Simulation summary

FeSbTe (Pmn2₁) by DFT-r2SCAN → resistivity × MFP, worst axis 209 ×10⁻¹⁶ Ω m²
AgZn15 (P-6m2) by DFT-r2SCAN → resistivity × MFP, worst axis 13.9 ×10⁻¹⁶ Ω m²
312 MAX phase Zr₃SnC₂ by DFT-r2SCAN → resistivity × MFP, worst axis 23.6 ×10⁻¹⁶ Ω m²
Nb2Se3S (P3m1) by r2SCAN+rVV10 → resistivity × MFP, worst axis 81.0 ×10⁻¹⁶ Ω m², current spin polarisation P 30 %
La4Rh2Zn5 (P2/m) by DFT-r2SCAN → resistivity × MFP, worst axis 26.9 ×10⁻¹⁶ Ω m²
LaCo₂ (P6/mmm) by DFT-r2SCAN → resistivity × MFP, worst axis 106 ×10⁻¹⁶ Ω m²
TiPd₂Ag (P4/mmm) by DFT-r2SCAN → resistivity × MFP, worst axis 15.4 ×10⁻¹⁶ Ω m²
LaAg₃In₂ (C2/m) by DFT-r2SCAN → resistivity × MFP, worst axis 37.0 ×10⁻¹⁶ Ω m²
FeRh6Zn5 (Immm) by DFT-r2SCAN → resistivity × MFP, worst axis 16.7 ×10⁻¹⁶ Ω m²
LaAuZnGa₂ (I4̄m2) by DFT-r2SCAN → resistivity × MFP, worst axis 15.5 ×10⁻¹⁶ Ω m²
Sr3Ag4Sn4 (Immm) by DFT-r2SCAN → resistivity × MFP, worst axis 29.6 ×10⁻¹⁶ Ω m²
YMgPd2 (P4/mmm) by DFT-r2SCAN → resistivity × MFP, worst axis 13.8 ×10⁻¹⁶ Ω m²
TiCo₆Ge₆ (P6/mmm) by DFT-r2SCAN → resistivity × MFP, worst axis 44.7 ×10⁻¹⁶ Ω m²
AgGa₅Al₂ (P1) by DFT-r2SCAN → resistivity × MFP, worst axis 12.4 ×10⁻¹⁶ Ω m²
Y2Rh5AlB2 (P4/mbm) by DFT-r2SCAN → resistivity × MFP, worst axis 37.1 ×10⁻¹⁶ Ω m²
Sc₆As₃P₂Se (C2/m) by DFT-r2SCAN → resistivity × MFP, worst axis 39.2 ×10⁻¹⁶ Ω m²